Simulation summary

GGA-PBEsol run on Pb5SnS4Se2 in P-3m1, (10-10) surface, 3.6 Å film finished: surface energy per unit area = 0.52 J/m2